{"formula": "monoclinic Mg4La2PtLi", "sg": "Pm", "xc": "DFT-HSE06", "calculated band gap [eV]": 0.00}
{"formula": "triclinic TaNb2MoAs4", "sg": "P1", "xc": "DFT (LDA)", "calculated band gap [eV]": 0.00}
{"formula": "Ag8Cu", "sg": "P-1", "case": "(010) surface, 9.7 Å film", "xc": "DFT-HSE06", "calculated band gap [eV]": 0.00}
{"formula": "ZrTa8Nb2", "case": "slab cut parallel to the (001) plane, ca. 7 Å thick, in the ordered crystal's own setting", "xc": "HISS", "calculated band gap [eV]": 0.00}